Task: estimate the OFR2 result for ScGeSe₃ (space group Cmc2₁, no. 36).
Answer: density of states within about 0.2 eV of the Fermi level 0.258 states/eV per atom

Task: estimate the HSE12s result for CrMoSi₄C₆ (space group P3m1, no. 156).
Answer: theoretical band gap 0.00 eV